We ran r²SCAN on TaNb₃Se₈ (P2/m, #10) and found that its length of lattice vector a is 5.885 Å, its b is 3.491 Å, its c is 13.13 Å, its volumetric mass density is 6.720 g/cm3, its mean nearest-neighbor separation is 2.559 Å and its lattice parameter β (conventional cell) is 90.09 deg.

When TaTi3Si2Ge2 (Pmmm) (-4.5% biaxial strain in the (100) plane) is calculated with GGA-PBE, the length of lattice vector a is 3.830 Å, the b is 4.372 Å, the c is 7.201 Å, the volumetric mass density is 7.243 g/cm3, the mean nearest-neighbor separation is 2.620 Å and the minimum first-shell distance around Ta is 2.660 Å.